formula & space group & functional & result \\
\hline
K4Rb2Au4BrCl & I-4m2 & r²SCAN & density 5.430 g/cm^3; average nearest-neighbor distance 3.397 Å; lattice parameter a 5.608 Å; c 23.93 Å; mean nearest-neighbour (NN) distance of rubidium for a coordination number of 8 3.474 Å; mean nearest-neighbour (NN) distance of potassium for a coordination number of 8 3.426 Å \\
Ni$_{5}$PtCu$_{4}$Ga$_{2}$ & C2/m, no. 12 & r²SCAN & density 10.44 g/cm^3; average nearest-neighbor distance 2.464 Å; lattice parameter a 7.468 Å; lattice parameter b 6.845 Å; c 5.799 Å; lattice angle β of the conventional cell 108.7 degrees \\
ordered Y$_{2}$Hf$_{0.5}$Zr$_{0.5}$Zn$_{3}$ & C2/m, no. 12 & r²SCAN & density 6.730 g/cm^3; average nearest-neighbor distance 2.945 Å; lattice parameter a 14.75 Å; lattice parameter b 4.900 Å; c 8.498 Å; lattice angle β of the conventional cell 125.2 degrees \\
La$_{4}$PdPtSi$_{6}$ & C2, no. 5 & r²SCAN & density 6.491 g/cm^3; average nearest-neighbor distance 2.659 Å; lattice parameter a 6.030 Å; lattice parameter b 14.45 Å; c 6.028 Å; lattice angle β of the conventional cell 92.01 degrees \\
TiRu$_{3}$ & P6$_{3}$/mmc, no. 194 & GGA-PBEsol & density 10.58 g/cm^3; average nearest-neighbor distance 2.644 Å; lattice parameter a 5.462 Å; c 4.264 Å; ⟨d$_{NN}$⟩ (Ti site, 12-fold coordination) 2.688 Å \\
ordered Rb$_{2}$PtSTe$_{0.5}$Se$_{0.5}$ & Cm, no. 8 & GGA-PBEsol & density 5.834 g/cm^3; average nearest-neighbor distance 2.799 Å; lattice parameter a 8.392 Å; lattice parameter b 10.15 Å; c 7.509 Å; lattice angle β of the conventional cell 116.8 degrees \\
Pb$_{3}$Hf$_{2}$O$_{7}$ & I4/mmm, no. 139 & HSE & density 10.12 g/cm^3; average nearest-neighbor distance 2.187 Å; lattice parameter a 4.129 Å; c 20.98 Å; mean radius of the first coordination shell around the lead site 2.855 Å \\
MoPt3 & Pm-3m & r²SCAN & density 18.35 g/cm^3; average nearest-neighbor distance 2.793 Å; lattice parameter a 3.950 Å; ⟨d$_{NN}$⟩ (Mo site, 12-fold coordination) 2.793 Å \\